Calculated properties

| Crystal | Symmetry | System | Theory | Remark | Result | experiment |
|---|---|---|---|---|---|---|
| Yb₄As₂O | I4/mmm | - | DFT-r2SCAN | - | magnetic moment 0.0 Bohr magnetons per atom | - |
| P₃N₃Br₁₀ | Cm | - | r²SCAN+D4 | - | ρ_calc 3.09 g/cm^3; signed distance to the hull of all other phases (positive above) 79 meV atom⁻¹ | - |
| GdPd₆Hg | Fm-3m | - | DFT-r2SCAN | - | ρ_calc 12.35 g/cm^3; signed distance to the hull of all other phases (positive above) 24 meV atom⁻¹; cohesive energy (E_coh) 4.12 eV atom⁻¹; D(EF) 0.52 per eV per atom | - |
| CaMg₂Sb₂ | P-3m1 | - | r²SCAN+rVV10 | - | ρ_calc 3.92 g/cm^3; signed distance to the hull of all other phases (positive above) -102 meV atom⁻¹; cohesive energy (E_coh) 3.17 eV atom⁻¹ | density = 3.95 g/cm³ (Al2CaSi2 type, direct density measurement) |
| MnCoPt2Al2 | P4/mmm | - | DFT-r2SCAN | the magnetic order is undecided | magnetic moment 0.0 Bohr magnetons per atom | - |
| U₂RuSb₄ | P-4m2 | - | r²SCAN+rVV10 | - | max. atomic moment 2.24 μ_B; magnetization 0.00 T; magnitude of the spin polarisation of the Fermi-level density of states 0.0 %; energy by which FM order is favored over the best competing order -27 meV per magnetic atom | - |
| Zr₄Ga₂As₃S₃ | Cmm2 | - | DFT-PBE | - | ρ_calc 6.24 g/cm^3; signed distance to the hull of all other phases (positive above) 35 meV atom⁻¹; cohesive energy (E_coh) 5.12 eV atom⁻¹; D(EF) 0.20 per eV per atom | - |
| Li3Si | Fm-3m | - | DFT-r2SCAN | - | magnetic moment 0.0 Bohr magnetons per atom | - |
| Co₁₅Ni₈B₆ | Fm-3m | - | DFT-r2SCAN | - | ρ_calc 8.45 g/cm^3; signed distance to the hull of all other phases (positive above) 31 meV atom⁻¹; cohesive energy (E_coh) 5.14 eV atom⁻¹; D(EF) 0.51 per eV per atom | - |
| CaSn₂Cl₆ | Amm2 | - | DFT-HSE06 | - | calculated band gap 3.6 eV | - |
| CeU₄N₅ | R-3m | - | DFT-r2SCAN | the crystal is unstable | negative of the reaction energy with ice 3.28 eV per molecule | - |
| RbAgO₂ | Cmcm | - | DFT-r2SCAN | - | formation energy -0.8 eV atom⁻¹ | - |
| LuCdAl | P6₃mc | nonmagnetic calculation | DFT-r2SCAN | - | ρ_calc 8.02 g/cm^3; cohesive energy (E_coh) 3.37 eV atom⁻¹; D(EF) 0.21 per eV per atom | - |
| K₃CrBr₅F | Pm | - | r²SCAN+U | - | magnetic moment 0.0 Bohr magnetons per atom | - |
| K₃BaIrO₅ | P1 | - | DFT-r2SCAN | - | V/N 17 Å^3/atom | - |
| Rb₂Na₃TlSe₄ | P4₂/mcm | - | r²SCAN+rVV10 | - | magnetic moment 0.0 Bohr magnetons per atom | - |
| TlGaSb₂O₈ | Imm2 | - | r²SCAN+rVV10 | - | magnetic moment 0.0 Bohr magnetons per atom | - |
| CsYbCl₃ | Pm-3m | - | DFT-HSE06 | - | calculated band gap 3.1 eV | - |
| T′-La₂CuO₄ | - | - | DFT-r2SCAN | - | ρ_calc 6.69 g/cm^3; signed distance to the hull of all other phases (positive above) -9 meV atom⁻¹; cohesive energy (E_coh) 6.18 eV atom⁻¹ | La2CuO4 (Cmce): density = 7.03 g/cm³ (single crystal, annealed in N2) |
| RbBeP | P4/nmm | - | DFT-HSE06 | - | calculated band gap 1.8 eV | - |
| Rb₂AgFeCl₆ | R-3m | - | r²SCAN+U+rVV10 | - | calculated smallest direct band-gap energy Eg,dir 1.17 eV | - |
| RbTaSe3 | P63mc | - | DFT-HSE06 | - | calculated band gap 0.2 eV | - |
| ordered HoOBr₀.₆Cl₀.₄ | R-3m | - | r²SCAN+rVV10 | - | bulk modulus K 44 GPa | - |
| Cs₂Ti(TeO₃)₃ | P6₃/m | - | DFT-r2SCAN | - | formation energy -1.7 eV atom⁻¹ | - |